Computed values

PET-OMat-S (machine-learned potential) run on LiScSn2O6 (R3), +1.2% uniaxial strain along [0001] finished: wavenumber of the lowest-lying optical phonon at the Brillouin zone centre (negative if imaginary) = 144.5 cm-1
r2SCAN run on BaSrZn4In2Ga2 (Amm2) (remark: doubtful) finished: DOS within ~0.2 eV of E_F = 0.355 states/eV per atom
Stillinger-Weber (force field) run on Cd5S4Se (Cm), +1.5% [010] uniaxial strain finished: energy difference ΔE with respect to the unstrained lattice = 1.738 meV per atom, axial stress under uniaxial loading (tensile positive) = 1.432 GPa
HSE06 run on Rh3IrCr4 (I4/mmm) finished: bulk modulus B = 311 GPa
BLYP run on Pb4SSe2Te (P4/mmm) finished: mean atomic volume = 33.4 Å³ per atom
r2SCAN run on CsTlTiCl5Br (Imm2) finished: mean atomic volume = 29.5 Å³ per atom
r2SCAN run on Cd6MgS7 (R3m) finished: Debye characteristic temperature from elastic data = 229.5 K
r2SCAN run on Sr2SbH (P4/nmm) finished: harmonic mean of the directional hole effective masses = 0.581 m_e
LDA run on AlRbPH (P6_3mc), biaxially strained by +3% in the (0001) plane finished: energy difference ΔE with respect to the unstrained lattice = 11.95 meV per atom, mean in-plane stress σ_∥ (positive = tensile) = 3.150 GPa
PBEsol run on InNbZr2 (P4/mmm) finished: lattice parameter a = 3.517 Å, c-axis lattice parameter = 6.652 Å, ρ_calc = 7.876 g cm⁻³, average nearest-neighbour interatomic distance = 2.963 Å
PBEsol run on Li5NI2 (Immm) (remark: doubtful) finished: electron band mass = 0.43 m_e
SevenNet-0 (machine-learned potential) run on K4OBrI (I4mm) finished: mean atomic volume = 34.4 Å³ per atom
r2SCAN run on NiCo7Ti4 (P2/m) finished: ρ_calc = 7.702 g cm⁻³, average nearest-neighbour interatomic distance = 2.451 Å, lattice parameter a = 4.653 Å, b lattice parameter = 4.663 Å, c-axis lattice parameter = 6.585 Å, angle β between the conventional lattice vectors a and c = 90.20 deg
PBEsol run on Ag2BiAsO6 (C2) finished: mean atomic volume = 13.6 Å³ per atom
vdW-DF-cx run on SnRaF6 (R-3) finished: calculated E_g^dir = 5.208 eV
MACE-MPA-0 (machine-learned potential) run on Zn3AlRu6Ta2 (I4mm) finished: highest Gamma-point phonon wavenumber of the calculated cell = 285.9 cm-1, energy of mixing ΔE_mix (reference states: TaRu3Al2 and TaRu3Zn2, both in space group P4/mmm) = -0.805 meV per atom
N12 run on L10 CuPd (P4/mmm) finished: DOS within ~0.2 eV of E_F = 0.792 states/eV per atom, avg. Fermi velocity v_F = 3.308 10⁵ m/s
HISS run on LaAl2Ca (Fm-3m) (remark: without LO-TO splitting) finished: top zone-centre optical mode = 228 cm-1
PET-OMAD-S (machine-learned potential) run on AlGaInP3 (P3m1) finished: Voigt–Reuss–Hill shear modulus = 36.55 GPa, Hill Young's modulus E_H = 94.14 GPa, elastic constant C11 = 128.4 GPa, elastic constant C12 = 49.35 GPa, elastic constant C13 = 41.28 GPa, elastic constant C33 = 145.8 GPa
rVV10 run on SiF4 (I-43m) (remark: without LO-TO splitting) finished: top zone-centre optical mode = 923 cm-1
PBEsol run on Ru4Ca2Sr2SiGe3 (I4mm) finished: wavenumber of the lowest-lying optical phonon at the Brillouin zone centre (negative if imaginary) = 99.57 cm-1
OFR2 run on InAgAuPd (P4_2/mmc) finished: calculated E_g = 0.00 eV
HSE06 run on V3C2N (Immm), biaxially strained by +0.5% in the (001) plane finished: wavenumber of the lowest-lying optical phonon at the Brillouin zone centre (negative if imaginary) = -174.6 cm-1
GW (G0W0@r²SCAN) run on CaOsRuO6 (P312), on the lattice of SrOsRuO6 finished: calculated E_g = 0.41 eV